Computed values

| compound | symmetry | system | functional | volume [Å³ per atom] |
|---|---|---|---|---|
| Bi2 Sb1 Se3 | P3m1, trigonal | under biaxial strain of +1% in the (0001) plane | PBE+D3(BJ) | 28.6 |
| Sc3AlN4 | P-43m | -0.75% uniaxial strain along [110] | SevenNet-0+D3(BJ) (machine-learned potential) | 13.2 |